DFT results

Within r²SCAN, Ta2Ni21B6 in Fm-3m is found to have a highest phonon frequency of 583 cm-1, a mean phonon frequency of 273 cm-1, a Debye temperature of the mean phonon frequency of 524 K, a widest phonon gap of 136 cm-1, a zero point energy of 50.8 meV/atom and an isochoric specific heat at 298 K of 0.370 J/(g K).
Within r2SCAN+U, BCrMgO₄ in #62 is found to have a highest phonon frequency of 1143 cm-1, a highest longitudinal phonon frequency at gamma of 1135 cm-1, a mean phonon frequency of 518 cm-1, a Debye temperature of the mean phonon frequency of 994 K, a widest phonon gap of 29 cm-1 and a zero point energy of 96.4 meV/atom.
AgPPd₅ in #123 was studied in r²SCAN, where its highest phonon frequency equals 322 cm-1, its mean phonon frequency equals 153 cm-1, its Debye temperature of the mean phonon frequency equals 294 K, its widest phonon gap equals 44 cm-1, its zero point energy equals 28.5 meV/atom and its isochoric specific heat at 298 K equals 0.247 J/(g K).
Within r²SCAN, AgMg2AlS4 in I-42m is found to have a highest phonon frequency of 478 cm-1, a highest longitudinal phonon frequency at gamma of 478 cm-1, a mean phonon frequency of 240 cm-1, a Debye temperature of the mean phonon frequency of 460 K, a widest phonon gap of 20 cm-1 and a zero point energy of 44.6 meV/atom.
Mn₂S₆Sn in #12 was studied in r2SCAN+rVV10, where its highest phonon frequency equals 378 cm-1, its mean phonon frequency equals 234 cm-1, its Debye temperature of the mean phonon frequency equals 450 K, its widest phonon gap equals 13 cm-1, its zero point energy equals 43.6 meV/atom and its isochoric specific heat at 298 K equals 0.474 J/(g K).
orthorhombic erbium cobaltite was studied in r2SCAN+U, where its highest phonon frequency equals 700 cm-1, its highest longitudinal phonon frequency at gamma equals 700 cm-1, its mean phonon frequency equals 382 cm-1, its Debye temperature of the mean phonon frequency equals 733 K, its widest phonon gap equals 37 cm-1 and its zero point energy equals 71.1 meV/atom.
Within r2SCAN+U, CrO₅SiZn in #2 (remark: has imaginary modes; may be too low, without LO-TO splitting) is found to have a highest phonon frequency of 1022 cm-1.
Ba₂BiIrO₆ in #2 was studied in r²SCAN (remark: has imaginary modes; may be too low, without LO-TO splitting), where its highest phonon frequency equals 691 cm-1.